First-principles data

1. HfGeSi4N8 [Pm]: PBE (remark: doubtful: it includes the strain energy of another functional's geometry) enthalpy of mixing ΔH_mix from the Pm end members GeSi2N4 and HfSi2N4 17.52 meV atom⁻¹